{"formula": "PtNi2Cu3", "sg": "Cm", "case": "(010) surface, 6.5 Å film", "xc": "EAM (force field)", "surface energy [J/m^2]": 2.20}
{"formula": "SrBiAsS6", "sg": "P312", "xc": "PET-OMAD-S (machine-learned potential)", "remark": "doubtful: the cell and its end members may not have kept one structure", "formation energy referenced to the P-31m phases of SrBi2S6 and SrAs2S6 [meV/atom]": 11.35}
{"formula": "CdHg2Zn2Te5", "sg": "C2", "xc": "PBEsol", "Hill shear modulus [GPa]": 17.55, "modulus of elasticity (Hill average) [GPa]": 46.58, "Poisson's ratio (Hill)": 0.327, "longitudinal sound velocity v_l (polycrystalline) [km s⁻¹]": 3.182, "aggregate shear-wave velocity V_S [km s⁻¹]": 1.613}
{"formula": "tetragonal Pt2ZnGa2", "sg": "P4/mbm, No. 127", "case": "(100) face, 13.9 Å slab", "xc": "HSE06", "computed band gap [eV]": 0.00}
{"formula": "PbSnSSe", "sg": "P21/m", "case": "Br substituting for Se, 1 in 8", "xc": "MACE-MPA-0 (machine-learned potential)", "substitution energy [eV]": -0.32}
{"formula": "Sn4Ge3Si3", "sg": "Cm", "case": "neutral Sn vacancy (next to 4 Ge), 30-atom cell", "xc": "r2SCAN", "average outward displacement of the defect's nearest neighbors [Å]": -0.759, "maximum host-atom displacement Δr_max [Å]": 2.521}
{"formula": "triclinic PtTeSe4", "sg": "P-1, No. 2", "case": "nanosheet, 3-layer", "xc": "TM", "electron affinity [eV]": 4.78}
{"formula": "hexagonal Ta2WMoP4", "sg": "P-6m2, No. 187", "case": "(11-20) face, 6.5 Å slab", "xc": "r2SCAN+rVV10", "near-Fermi-level density of states (DOS, window half-width ≈ 0.2 eV) [states/eV per atom]": 0.875}
{"formula": "orthorhombic Ti2NbCo3", "sg": "Imma, No. 74", "case": "neutral Ti antisite on the Nb site (Ti(Nb)), 24 atoms per supercell, pure elements as reference", "xc": "r2SCAN+rVV10", "defect formation energy [eV]": -0.33}
{"formula": "tetragonal ScMnRh2", "sg": "P4/mmm, No. 123", "case": "Ag on the Rh site (Ag(Rh)), 1-in-16 replacement", "xc": "r2SCAN", "near-Fermi-level density of states (DOS, window half-width ≈ 0.4 eV) [states/eV per atom]": 0.366, "spin polarisation of the electronic states near the Fermi level [%]": 22.27, "net μ_spin per cell [Bohr magnetons]": 36.16, "largest atomic spin magnetic moment [Bohr magnetons]": 4.085}
{"formula": "tetragonal Y4Rh3Pt", "sg": "P4/mmm, No. 123", "case": "neutral Rh vacancy (V(Rh)) (site 3 of 3), 32 atoms per supercell, pure elements as reference", "xc": "BEEF-vdW", "remark": "doubtful: it includes the strain energy of another functional's geometry", "defect formation energy [eV]": 1.77}
{"formula": "rhombohedral HfNb3WC5", "sg": "R3m, No. 160", "xc": "HSE06", "near-Fermi-level density of states (DOS, window half-width ≈ 0.4 eV) [states/eV per atom]": 0.254}